Computed values

- Hf2TaPb3O9 [#164]: hybrid DFT (HSE06) calculated band-gap energy 0.00 eV